First-principles data

- ZrO2 (Pca21, No. 29), Mn interstitial (Mn(i)): DD-RSH-CAM (remark: this charge state isn't settled) nearest-neighbour distance dNN of Mn (neighbour: O), charge +5 1.84 Å, nearest-neighbour distance dNN of Mn (neighbour: O), charge +4 1.84 Å, nearest-neighbour distance dNN of Mn (neighbour: O), charge +3 1.86 Å, nearest-neighbour distance dNN of Mn (neighbour: O), charge +2 1.96 Å, nearest-neighbour distance dNN of Mn (neighbour: O), charge +1 1.98 Å, nearest-neighbour distance dNN of Mn (neighbour: O), charge 0 1.96 Å
- GaInZnO4 (R3m, No. 160), Mn on the Ga site (MnGa): r²SCAN nearest-neighbour distance dNN of Mn (neighbour: O), charge +2 1.76 Å, off-center displacement of Mn (charge state +2) 0.03 Å, nearest-neighbour distance dNN of Mn (neighbour: O), charge +1 1.83 Å, off-center displacement of Mn (charge state +1) 0.05 Å, nearest-neighbour distance dNN of Mn (neighbour: O), charge 0 1.91 Å, off-center displacement of Mn (charge state 0) 0.00 Å
- tetragonal rutile SnO2, Mn on the Sn site (MnSn): DD-RSH-CAM nearest-neighbour distance dNN of Mn (neighbour: O), charge +2 1.91 Å, off-center displacement of Mn (charge state +2) 0.00 Å, nearest-neighbour distance dNN of Mn (neighbour: O), charge +1 1.84 Å, off-center displacement of Mn (charge state +1) 0.16 Å, nearest-neighbour distance dNN of Mn (neighbour: O), charge 0 1.94 Å, off-center displacement of Mn (charge state 0) 0.00 Å
- rock-salt MgO, Mn interstitial (Mn(i)): r²SCAN (remark: the guest may have taken a host atom's site) nearest-neighbour distance dNN of Mn (neighbour: O), charge +4 1.83 Å
- anatase (TiO2), Mn interstitial (Mn(i)): r²SCAN nearest-neighbour distance dNN of Mn (neighbour: O), charge +6 1.69 Å, nearest-neighbour distance dNN of Mn (neighbour: O), charge +2 1.90 Å
- monoclinic HfO2 (P21/c, No. 14), Mn on the Hf site (MnHf): DD-RSH-CAM (remark: this charge state isn't settled) nearest-neighbour distance dNN of Mn (neighbour: O), charge +3 1.79 Å, off-center displacement of Mn (charge state +3) 0.42 Å, nearest-neighbour distance dNN of Mn (neighbour: O), charge +1 1.84 Å, off-center displacement of Mn (charge state +1) 0.29 Å, nearest-neighbour distance dNN of Mn (neighbour: O), charge 0 1.83 Å, off-center displacement of Mn (charge state 0) 0.28 Å
- bixbyite In2O3 (Ia-3), Mn on In's site, on the 24d site with 6 O neighbours at a mean 2.19 Å: DD-RSH-CAM nearest-neighbour distance dNN of Mn (neighbour: O), charge +4 1.88 Å, off-center displacement of Mn (charge state +4) 0.10 Å, nearest-neighbour distance dNN of Mn (neighbour: O), charge +2 1.90 Å, off-center displacement of Mn (charge state +2) 0.12 Å, nearest-neighbour distance dNN of Mn (neighbour: O), charge +1 1.94 Å, off-center displacement of Mn (charge state +1) 0.04 Å
- zincite (ZnO), Mn interstitial (Mn(i)): r²SCAN nearest-neighbour distance dNN of Mn (neighbour: O), charge +4 1.80 Å, nearest-neighbour distance dNN of Mn (neighbour: O), charge +3 1.91 Å, nearest-neighbour distance dNN of Mn (neighbour: O), charge +2 1.96 Å
- alpha-Al2O3 (R-3c, No. 167), Mn interstitial (Mn(i)): r²SCAN nearest-neighbour distance dNN of Mn (neighbour: O), charge +4 1.86 Å, nearest-neighbour distance dNN of Mn (neighbour: O), charge +3 1.91 Å, nearest-neighbour distance dNN of Mn (neighbour: O), charge +2 1.96 Å, nearest-neighbour distance dNN of Mn (neighbour: O), charge +1 2.03 Å
- bixbyite O3Y2, Mn-for-Y substitution, 8a site, CN = 6 (O), d_avg = 2.28 Å: DD-RSH-CAM (remark: this charge state isn't settled) nearest-neighbour distance dNN of Mn (neighbour: O), charge -1 2.30 Å, off-center displacement of Mn (charge state -1) 0.00 Å, nearest-neighbour distance dNN of Mn (neighbour: O), charge -2 2.21 Å, off-center displacement of Mn (charge state -2) 0.24 Å
- beta-Ga2O3 (C2/m), Mn on Ga's site, on the 4i site with 6 O neighbours at a mean 2.00 Å: HSE06 nearest-neighbour distance dNN of Mn (neighbour: O), charge +2 1.87 Å, off-center displacement of Mn (charge state +2) 0.05 Å, nearest-neighbour distance dNN of Mn (neighbour: O), charge +1 1.87 Å, off-center displacement of Mn (charge state +1) 0.04 Å, nearest-neighbour distance dNN of Mn (neighbour: O), charge 0 1.89 Å, off-center displacement of Mn (charge state 0) 0.01 Å